Simulation summary

3C-silicon carbide, C_Si-C_Si complex, 3C polytype, charge +1, spin 1/2, about Cs symmetry, nucleus: C with 3 C at 1.52 to 1.53 Å, part of the defect, 2.69 Å from the atom with the most spin by HSE => principal ¹³C hyperfine coupling constant of smallest magnitude 4.08 MHz, ¹³C hyperfine principal value A2 (intermediate in magnitude) 8.84 MHz, ¹³C hyperfine tensor eigenvalue with the largest absolute value 8.87 MHz, core spin-polarisation contribution to the ¹³C Fermi contact term 3.50 MHz
C (Fd-3m), Mg on C's site next to a vacancy of C, charge -3, spin 1/2, about Ci symmetry, nucleus: C with 4 C at 1.53 to 1.55 Å, 2.42 Å from the atom with the most spin, mean of 4 alike by HSE => principal ¹³C hyperfine coupling constant of smallest magnitude 7.10 MHz, ¹³C hyperfine principal value A2 (intermediate in magnitude) 7.19 MHz, ¹³C hyperfine tensor eigenvalue with the largest absolute value 12.2 MHz, core spin-polarisation contribution to the ¹³C Fermi contact term -1.58 MHz